Calculated properties

formula, symmetry, theory, result
orthorhombic In5S5Br, Pmn21, r²SCAN, electron effective mass along [100] 0.36 m_0; electron effective mass along the c axis 0.60 m_0; b-axis electron effective mass 1.0 m_0
Tl2MnF5·H2O, Cmcm, r2SCAN+U+rVV10, b-axis electron effective mass 2.5 m_0; electron effective mass along [100] 2.7 m_0
triclinic C10H9N3O4, P-1, r2SCAN+rVV10, electron mass 5° off the a-axis 3.4 m_0; effective mass of electrons (18° from the normal to the a–c plane) 12 m_0
orthorhombic RbHg2InS4, I222, r2SCAN+rVV10, electron effective mass along [100] 0.22 m_0; b-axis electron effective mass 0.33 m_0; electron effective mass along the c axis 0.50 m_0
YbZrSi2O7, C2, r²SCAN, electron effective mass at 25° from the normal to the ab plane 2.1 m_0; b-axis electron effective mass 2.6 m_0; electron effective mass at 5° from [10−1] 3.4 m_0
BiZnO2Cl, P21/m, r2SCAN+rVV10, electron effective mass at 17° from [10−1] 0.66 m_0; b-axis electron effective mass 0.96 m_0; electron mass 23° off the a-axis 2.3 m_0
trigonal CoGeTeO6, P-31c, r2SCAN+U, in-plane (ab) electron effective mass 0.33 m_0; electron effective mass along the c axis 0.43 m_0
orthorhombic Sr2AlVO5, Ima2, r2SCAN+U, electron effective mass along the c axis 0.71 m_0; b-axis electron effective mass 0.79 m_0